- AlGaNbTi (No. 47), +2% biaxial strain in the (100) plane, other dimensions held: HSE minimum optical phonon frequency ω_min at the Γ point (imaginary modes negative) 161.6 cm^-1